Calculated properties

Formula	Symmetry	System	Theory	Result
MgZn3O4	P3m1	Cu substituting for Mg, 1 in 4	PET-OMat-S (machine-learned potential)	ΔE_sub 4.90 eV
SnGeO4	Cmmm	(010) surface, 9.8 Å film	r2SCAN	conduction band minimum below the vacuum level 6.12 eV
In2SeS	P-3m1	2D sheet, layer count 2	r²SCAN+D4	ionization potential 6.04 eV
GaInSc2N4	P2/m	point defect Zn_Ga, substituted fraction x = 1/4	PBE	lattice parameter a 5.440 Å; length of lattice vector b 3.234 Å; c-axis length 5.581 Å; mean distance between the dopant and its 6 nearest neighbours 2.310 Å; change in cell volume per atom 0.465 %